{"formula": "[Co(C2H4NO2)2(H2O)2]⁺ dissolved in water", "case": "octahedral, singlet, ligand bound by 2 amine N and 2 carboxyl O; ligand, in any protonation state: glycinate", "xc": "ωB97M-V/SMD//B3LYP-D4 with no outer waters", "intrinsic atomic orbital charge on Co [e]": 1.40, "mean intrinsic atomic orbital charge per glycinate ligand [e]": -0.38, "mean intrinsic atomic orbital charge per water ligand [e]": 0.18, "intrinsic atomic orbital charge on the most positive H [e]": 0.448}